DFT results

- SrFePoO6 (C2): r2SCAN+U site-projected magnetic moment of Fe 3.35 μB
- OsY₃ (Pnma): r2SCAN B_0 67 GPa
- Rb2U3O8(IO3)4 (P-1): r2SCAN ΔH_f -1.8 eV per atom
- Ba3Sr5MnTi7O24 (Cm): r2SCAN+U average QTAIM atomic volume of Ba 20.0 Å3, average QTAIM atomic volume of Sr 15.5 Å3, average QTAIM atomic volume of Mn 6.7 Å3, average QTAIM atomic volume of Ti 6.8 Å3, average QTAIM atomic volume of O 12.3 Å3
- Sn₂AgPdBa (P4/nmm): r2SCAN (remark: metallic, and in good metals electrons carry most of the heat) Pugh's ductility index (B/G) 2.63, longitudinal sound velocity v_L 3.59 km s⁻¹, transverse acoustic velocity 1.80 km s⁻¹, Debye-averaged speed of sound 2.02 km s⁻¹, T_D 205 K, glass limit of κ_lat 0.46 W m⁻¹ K⁻¹
- Be₂MgBr₆ (C2/c): r2SCAN+rVV10 convex hull distance ΔE_hull 48 meV atom⁻¹, cohesive energy of the solid 3.33 eV per atom, theoretical density 3.59 g/cc
- PuSc₃Na₄S₈ (R-3m): r2SCAN shifted to the HSE06 gap long-wavelength refractive index 2.34, electronic dielectric constant 5.47, real part of the complex refractive index at 589 nm 2.67, birefringence Δn at long wavelengths 0.246, birefringence at 589 nm 0.650, E_onset (direct absorption, α = 1/μm) 1.97 eV
- simple cubic Bi (Pm-3m): r2SCAN+rVV10 Fermi-level DOS including spin-orbit effects 0.55 per eV per atom
- In₂TlK₃I₆ (C2/m): r2SCAN+rVV10 convex hull distance ΔE_hull 34 meV atom⁻¹, cohesive energy of the solid 2.70 eV per atom, theoretical density 4.28 g/cc, formation energy E_f calculated with spin–orbit coupling (SOC) -1.080 eV per atom
- Ag₆HfSc (Pmm2): r2SCAN average QTAIM atomic volume of Sc 11.3 Å3, average QTAIM atomic volume of Hf 14.6 Å3, average QTAIM atomic volume of Ag 19.7 Å3
- Ba3Cu2Ga3 (C2/m): r2SCAN V/N 29 Å3/atom
- In₂AgCaBr₅ (Cmc2₁): r2SCAN+rVV10 Br 4p-band center vs. VBM (occupied states) -2.98 eV
- RuSc₄Te (P2₁/m): r2SCAN Fermi-level DOS including spin-orbit effects 0.74 per eV per atom
- Sr₂MgZn₂Sn₂P₄O₁₆ (P1): r2SCAN convex hull distance ΔE_hull 106 meV atom⁻¹, cohesive energy of the solid 5.12 eV per atom, theoretical density 4.02 g/cc, formation energy E_f calculated with spin–orbit coupling (SOC) -2.386 eV per atom
- GdLiSi (P-62m): HSE06 calculated band gap 0.0 eV
- AlGd₂Ge₆ (C2/m): r2SCAN B_0 80 GPa
- Fe₃Mn₃Si₂ (R3m): r2SCAN first-neighbor distance r(Fe–Fe) 2.45 Å, nearest-neighbour Fe–Si distance 2.46 Å, nearest-neighbour Mn–Fe distance 2.46 Å, nearest-neighbour Mn–Si distance 2.47 Å
- Fe4ZnGe (C2/m): r2SCAN saturation magnetisation μ_0M_s 1.59 T, spin polarization P at the Fermi energy 22 %
- Au₃Cu (I4/mmm): r2SCAN unscreened plasma energy of the conduction electrons 8.00 eV, smallest principal Drude plasma energy ħω_p 7.68 eV, localized surface plasmon resonance quality factor −ε_1/ε_2 at 633 nm 1.4, solar absorptance of an opaque sample 23 %, visible light transmittance of a 10 nm film 46 %, energy width ΔE of the hyperbolic window 0.00 eV
- La₈Si₅Bi (I-4): r2SCAN mean atoms-in-molecules (AIM) charge on La 1.38 e, mean atoms-in-molecules (AIM) charge on Si -1.89 e, mean atoms-in-molecules (AIM) charge on Bi -1.58 e
- Pd9PtSb2 (P4/mmm): r2SCAN volume-normalised absorption cross-section of a small spherical particle in water over 400–700 nm 14 μm²/μm³, volume-normalised absorption cross-section of a small spherical particle in water over 700–1350 nm 3.6 μm²/μm³
- MnTiTe4 (C2/m): r2SCAN+rVV10 magnitude of the Mn spin magnetic moment with spin-orbit coupling 3.70 μB, magnitude of the Ti spin magnetic moment with spin-orbit coupling 0.20 μB, net spin moment μ_S from a spin-orbit calculation 3.43 μB per formula unit
- C₈H₁₂N₂NiO₄S (Pmc2₁): r2SCAN+rVV10 elastic stiffness C44 24.2 GPa, elastic stiffness C55 7.4 GPa, elastic stiffness C66 3.8 GPa
- C4H6N4 (C2/c): HSE06 calculated minimum direct band gap 3.15 eV, bandgap calculated with spin–orbit coupling (SOC) 3.13 eV
- Sc₈CS₄ (R-3m): r2SCAN volume-normalised absorption cross-section of a small spherical particle in water over 400–700 nm 26 μm²/μm³, volume-normalised absorption cross-section of a small spherical particle in water over 700–1350 nm 7.4 μm²/μm³
- UK₂RbBr₆ (R3): r2SCAN+U EFG tensor eigenvalue V_zz for Rb 1.15 ×10²¹ V/m², Rb quadrupolar asymmetry parameter η_Q 0.00, magnitude of C_Q(Rb) 3.73 MHz, highest NQR transition frequency for Rb 1.86 MHz
- Mg₂PuCe₆ (C2/m): r2SCAN mean atoms-in-molecules (AIM) charge on Ce 0.27 e, mean atoms-in-molecules (AIM) charge on Pu -1.08 e, mean atoms-in-molecules (AIM) charge on Mg -0.26 e
- VAsO₂Cl (P2₁/m): HSE06 calculated minimum direct band gap 3.81 eV
- Mo₃TiAs₄ (Pm): r2SCAN elastic stiffness C11 233 GPa, elastic stiffness C12 103 GPa, elastic stiffness C13 145 GPa, elastic stiffness C22 214 GPa, elastic stiffness C23 110 GPa, elastic stiffness C33 289 GPa
- C₁₄H₂₄AuKN₂O₆S₂ (P-1): r2SCAN+rVV10 3p-projected electron count per S site in the occupied bands 4.2, S 3p-band center vs. VBM (occupied states) -2.85 eV
- ZnLa₆Sb₂ (P-62m): r2SCAN+rVV10 elastic stiffness C11 73.0 GPa, elastic stiffness C12 33.0 GPa, elastic stiffness C13 33.4 GPa, elastic stiffness C33 74.0 GPa, elastic stiffness C44 29.6 GPa
- ScZrB24 (R-3m): r2SCAN real dielectric function ε_1(633 nm) 4.0, imaginary dielectric function ε_2(633 nm) 3.1